| compound | symmetry | system | functional | remark | result |
|---|---|---|---|---|---|
| SiC | P63mc | Ga on Si's site at the single Shockley stacking fault (3,1) on (0001), 4H polytype, Zhdanov numbers counted towards the Si face, charge -1 | HSE06 on r²SCAN geometries (VASP) | not checked against measurements; uncertain by about 0.005 eV from the potential step across the fault | segregation energy (on the site nearest the fault plane, negative if bound, from the bulk's hexagonal site, from the side of the polar fault on which the guest's energy is lower) 0.017 eV; segregation energy (on the lowest site near the fault, negative if bound, from the bulk's hexagonal site, from the side of the polar fault on which the guest's energy is lower) -0.065 eV |
| Au | Fm-3m | Mn on Au's site at the intrinsic stacking fault on (111) | PBEsol on r²SCAN geometries | not checked against measurements | segregation energy at the site closest to the fault plane (negative = bound) 0.023 eV; ΔE_seg (most favorable site near the fault, negative = segregation favored) 0.000 eV |
| W | Im3̄m | Cd_W at the unstable stacking fault along the 1/2[11̄1] slip path on (110) | RPBE on r²SCAN geometries | not checked against measurements; the reference site may not be converged | segregation energy at the site closest to the fault plane (negative = bound) -0.862 eV |
| CdTe | F4̄3m | Na interstitial at the (111) intrinsic stacking fault, q = +1 | PBEsol on r²SCAN geometries | not checked against measurements | minimum segregation energy over sites in the planar fault, for the side of the polar fault on which the defect has the lower energy, negative if bound to the fault -0.159 eV |
| AlRu | Pm3̄m | W_Al at the (110) APB, displacement vector 1/2[11̄1], after lateral displacement from the ideal structure | RPBE on r²SCAN geometries | not checked against measurements | segregation energy at the site closest to the fault plane (negative = bound) 0.299 eV; ΔE_seg (most favorable site near the fault, negative = segregation favored) 0.024 eV |
| GaP | F4̄3m | Te_P at the (110) APB, after in-plane rigid-body translation from the ideal configuration, in the +1 charge state | r²SCAN (VASP) | not checked against measurements; the reference site may not be converged | segregation energy at the site closest to the fault plane (negative = bound) 0.282 eV; ΔE_seg (most favorable site near the fault, negative = segregation favored) -0.012 eV |
| TiN | Fm3̄m | F substituting for N at the cation-centred (111) coherent twin boundary | RPBE on r²SCAN geometries | not checked against measurements; the reference site may not be converged | segregation energy at the site closest to the fault plane (negative = bound) 0.002 eV |
| Ru | P6₃/mmc | Ca_Ru at the unstable stacking fault along the 1/3[1̄21̄0] slip path on (101̄0) | PBEsol on r²SCAN geometries | not checked against measurements | segregation energy at the site closest to the fault plane (negative = bound) -1.266 eV |